First-principles data

When RbNaPtC2 (space group P3m1) is calculated with PET-MAD-S 1.6 (machine-learned potential) (remark: without LO-TO splitting), the highest-frequency Γ mode without LO–TO splitting is 1797 1/cm.
We ran HSE06 on Ni4 Ru1 Ta1 (space group F-43m) (remark: doubtful; without LO-TO splitting) and found that its highest-frequency Γ mode without LO–TO splitting is 419 1/cm.
We ran PBEsol on Mo2 Ta1 Ti2 (space group R-3m) (remark: without LO-TO splitting) and found that its highest-frequency Γ mode without LO–TO splitting is 255 1/cm.
When Br6 Ge1 K2 Pb1 (space group R3) (at 6 GPa) is calculated with r2SCAN (remark: without LO-TO splitting), the highest-frequency Γ mode without LO–TO splitting is 206 1/cm.